| compound | space group | theory | result |
|---|---|---|---|
| MgO3V | Cmcm, orthorhombic | r2SCAN, quasi-harmonic to first order | mean linear thermal expansion coefficient at room temperature from r2SCAN 1.5 ppm/K; average linear thermal expansion coefficient from 300 to 1000 K calculated with r2SCAN 3.2 ppm/K; average Grüneisen parameter at room temperature (r2SCAN) 0.24; (∂P/∂T)_V at room temperature (r2SCAN) 0.51 MPa/K; r2SCAN a-axis CTE at room temperature 4.5 ppm/K; α_b (300 K, r2SCAN) -3.3 ppm/K |
| ScAuGe | P63mc | r2SCAN, quasi-harmonic to first order | mean linear thermal expansion coefficient at room temperature from r2SCAN 12.6 ppm/K; average linear thermal expansion coefficient from 300 to 1000 K calculated with r2SCAN 13.0 ppm/K; average Grüneisen parameter at room temperature (r2SCAN) 1.91; (∂P/∂T)_V at room temperature (r2SCAN) 4.05 MPa/K |
| rock-salt yttrium monoantimonide | - | r2SCAN, quasi-harmonic to first order | mean linear thermal expansion coefficient at room temperature from r2SCAN 10.1 ppm/K; average linear thermal expansion coefficient from 300 to 1000 K calculated with r2SCAN 10.3 ppm/K; average Grüneisen parameter at room temperature (r2SCAN) 1.42; (∂P/∂T)_V at room temperature (r2SCAN) 1.90 MPa/K |
| AsPbPd5 | P4/mmm, tetragonal | r2SCAN, quasi-harmonic to first order | mean linear thermal expansion coefficient at room temperature from r2SCAN 14.1 ppm/K; average linear thermal expansion coefficient from 300 to 1000 K calculated with r2SCAN 14.4 ppm/K; average Grüneisen parameter at room temperature (r2SCAN) 2.51; (∂P/∂T)_V at room temperature (r2SCAN) 6.04 MPa/K |
| Ag7Na6 | R-3m, rhombohedral | r2SCAN, quasi-harmonic to first order | mean linear thermal expansion coefficient at room temperature from r2SCAN 27.7 ppm/K; average Grüneisen parameter at room temperature (r2SCAN) 1.53; (∂P/∂T)_V at room temperature (r2SCAN) 2.81 MPa/K; r2SCAN a-axis CTE at room temperature 22.4 ppm/K; α_b (300 K, r2SCAN) 22.4 ppm/K; α_c (300 K, r²SCAN) 38.4 ppm/K |
| ScZr3N4 | Pm-3m | r2SCAN, quasi-harmonic to first order | mean linear thermal expansion coefficient at room temperature from r2SCAN 6.6 ppm/K; average linear thermal expansion coefficient from 300 to 1000 K calculated with r2SCAN 7.8 ppm/K; average Grüneisen parameter at room temperature (r2SCAN) 1.77; (∂P/∂T)_V at room temperature (r2SCAN) 4.89 MPa/K |